crystal, symmetry, case, theory, remark, result, lab value
Li₂Fe₂W₃O₁₂, "Pbcn, #60", -, r²SCAN, -, magnetic moment 0.00 μB/atom, -
Nb₂CS MAX phase, "P6₃/mmc, #194", -, GGA-PBEsol, -, magnetic moment 0.00 μB/atom, -
Rb₂GeS₃, "C2/m, #12", -, HSE06+D3, -, magnetic moment 0.00 μB/atom, -
Mg(SH)Cl, P63mc, -, r²SCAN+rVV10, -, volume 18.4 Å³/atom, -
Y₄N₃, "R3̄m, #166", -, r²SCAN+D4, -, volume 17.2 Å³/atom, -
Pb₃O₄ (lead tetroxide), "P4₂/mbc, #135", -, HSE, -, calculated band gap 2.10 eV, band gap = 2.25 eV (red lead)
AgHg₂GaTe₄, "I4̄2m, #121", -, HSE, -, calculated band gap 0.61 eV, -
VFe₂Be, "Fm3̄m, #225", -, r²SCAN, -, volume 10.2 Å³/atom, -
Zr₂Tc, "Cmcm, #63", (0 1 1) slab, r²SCAN, -, surface energy 1.96 J/m2, -
Ag₂InBS₄, "I4̄, #82", -, HSE, -, calculated band gap 2.17 eV, -
CuAu₄Ga, "Cmmm, #65", -, r²SCAN, -, density 15.81 g/cm³; energy above competing phases 22 meV/atom; cohesive energy 3.46 eV/atom; states at Fermi level 0.30 per eV per atom, -
Rh2InGa, P4/mmm, (110) surface, r²SCAN, -, work function 4.60 eV, -
NbRuB, "Pmma, #51", (2 0 1) slab, r²SCAN, "on (201), O nearest to Nb, H to B", barrier to splitting adsorbed H2O in r2SCAN 0.08 eV, -
Ca₃Rh₄Ge₄, "I4̄3m, #217", -, r²SCAN, -, shear modulus 41 GPa; Young's modulus 110 GPa, -
Ga₄SnBi₂Te, "I4̄2m, #121", -, HSE06+D3, -, density 6.62 g/cm³; energy above competing phases 41 meV/atom, -
Ni₃Pt₁₃, "Amm2, #38", -, r²SCAN, -, volume 14.6 Å³/atom, -